Simulation summary

DFT (LDA) predicts that the sodium magnesium mercury fluoride Na₂MgHgF₆ [No. 146] (remark: doubtful: it includes the strain energy of another functional's geometry) has a heat of formation of -2.8 eV/atom.